Calculated properties

With PBE, we obtain for ordered Hf$_{0.5}$Zr$_{0.5}$Sn$_{0.5}$Si$_{0.5}$O$_4$ (Pmm2) ((2+2) SL) a volume of 12 Å³/atom.
Calculations on LaYGe4 (P6/mmm) (1 + 1 superlattice) with PBE yield a theoretical band gap of 0.0 eV.